We ran r2SCAN+rVV10//rev-vdW-DF2 on the reaction RuCp2* + O* → Ru(cyclo[CCHCHCHCH])(Cp)* + OH* on Ru(10-15) (remark: the same calculation in rev-vdW-DF2 missed its lab check; a lower minimum lies just before the saddle) and found that its activation energy relative to the separately adsorbed reactants is 1.11 eV.
We ran r2SCAN+rVV10//rev-vdW-DF2 on the conversion of adsorbed CH3OH and adsorbed fluorine into adsorbed CH3O and adsorbed HF on Ir(211) (remark: the same calculation in rev-vdW-DF2 missed its lab check; the saddle is mainly another motion than the bond's breaking) and found that its activation energy relative to the separately adsorbed reactants is 0.29 eV.
We ran RPBE//rev-vdW-DF2 on the reaction MoO2I2* + BH2* → MoO2I* + BH2I* on Mo(321) (remark: only an estimate, as no saddle converged) and found that its activation energy relative to the separately adsorbed reactants is 1.33 eV.
We ran RPBE//rev-vdW-DF2 on the step SiH4* + Cl* → SiH3* + HCl* on the Si-terminated (112) facet of the tetragonal phase of MoSi2 and found that its activation energy relative to the separately adsorbed reactants is 1.65 eV.
When the conversion of adsorbed CH3CH2C(O)CHCHC and adsorbed oxygen into adsorbed CH3CHC(O)CHCHC and adsorbed OH on Rh(211) is calculated with optB88-vdW//rev-vdW-DF2 (remark: the same calculation in rev-vdW-DF2 missed its lab check), the activation energy relative to the separately adsorbed reactants is 1.12 eV.
We ran r2SCAN+rVV10//rev-vdW-DF2 on the reaction Al(CH3CH(CH2)CH3)2* + Ta(CH3)3Cl2* → Al(CH3CH(CH2)CH3)2Cl* + Ta(CH3)3Cl* on Al-terminated Al3Ta(110) (remark: the same calculation in rev-vdW-DF2 missed its lab check; an adsorbed state has a lower form, perhaps behind a barrier; a lower minimum lies just before the saddle; further bonds break past the saddle; the top lies below the separated reactants or products) and found that its activation energy relative to the separately adsorbed reactants is -0.69 eV.
When the reaction Ti(N(CH3)2)* + H* → Ti* + HN(CH3)2* on Si-terminated TiSi(210) (axes b < c < a) is calculated with r2SCAN+rVV10//rev-vdW-DF2 (remark: the same calculation in rev-vdW-DF2 missed its lab check; the saddle is only one stage's, and another may be higher; DFT didn't follow the whole path), the activation energy relative to the separately adsorbed reactants is 1.69 eV.
When the reaction TiBr4* + AlI2* → AlBrI2* + TiBr3* on Al-terminated γ-TiAl(110) is calculated with optB88-vdW//rev-vdW-DF2 (remark: the same calculation in rev-vdW-DF2 missed its lab check; further bonds break past the saddle), the activation energy relative to the separately adsorbed reactants is 0.27 eV.